Calculations on CsKMn2Cl6 (C2/c) with r2SCAN+U+rVV10 yield a volume of 31.9 Å³/atom. With r2SCAN, we obtain for BaRh5P2 (Immm) an interband ε2 (3 eV) of 14 and an interband ε2 (5 eV) of 5.7. With r2SCAN, we obtain for Ti3Cu4Ge4 (Immm) a mean Bader charge (Ti) of 1.35 e, a mean Bader charge (Cu) of -0.23 e and a mean Bader charge (Ge) of -0.79 e. With r2SCAN, we obtain for Mn6Ga2N (P4/mmm) an interband ε2 (0.5 eV) of 58, an interband ε2 (0.75 eV) of 34, an interband ε2 (1 eV) of 26, an interband ε2 (1.25 eV) of 22, an interband ε2 (1.5 eV) of 18 and an interband ε2 (2 eV) of 14.